Simulation summary

According to r2SCAN+rVV10, K3Sn5Cl3F10 (Cmcm) has an electron effective mass m* of 1.00 m₀.
At the DFT-r2SCAN level, Na2S5 (Pnma) shows an electron effective mass m* of 1.80 m₀.
According to DFT-r2SCAN, Na2Al(OH)4Cl (P4/nmm) has an electron effective mass m* of 0.47 m₀.
At the r2SCAN+rVV10 level, C13H14CdCl2N2 (P2/c) shows an electron effective mass m* of 1.40 m₀.
At the r2SCAN+rVV10 level, Hg2CdS3 (Cc) shows an electron effective mass m* of 0.06 m₀.
At the DFT-r2SCAN level, InGe2TaO8 (I-4m2) shows an electron effective mass m* of 0.38 m₀.
At the r2SCAN+U level, Sr2CoTiO6 (Fm-3m) shows an electron effective mass m* of 2.40 m₀.
At the r2SCAN+rVV10 level, Fr3IF2 (Immm) shows an electron effective mass m* of 0.34 m₀.